DFT results

TM run on cesium bromodiiodide (CsI2Br) (No. 62), (001) slab, 14.5 Å thick film finished: electron affinity (EA) = 3.8 eV
HSE06 hybrid DFT run on HfZrSSe3, two-dimensional (2D) nanosheet finished: electron affinity (EA) = 4.9 eV
HSE06+D3 run on Zr4SnSe10 (C2/m), sheet, 1 layer finished: electron affinity (EA) = 5.2 eV
HSE06@PBE run on Pb2STe, sheet (remark: doubtful) finished: electron affinity (EA) = 2.9 eV
HSE12s run on CaO3, (010)-oriented film, ≈9-Å-thick layer finished: electron affinity (EA) = 1.3 eV
HSE06 hybrid DFT run on MgHgSe2(110) surface (No. 122), 8.5 Å thick film finished: electron affinity (EA) = 4.0 eV
HSEsol+SOC run on SrAuBi (P63mc), (11-20) surface, 7.2 Å film (remark: doubtful: the k-points may have missed a band edge, or a crossing of bands) finished: electron affinity (EA) = 3.5 eV
HISS+SOC run on Zr2Se3Te, two-dimensional (2D) nanosheet finished: electron affinity (EA) = 4.9 eV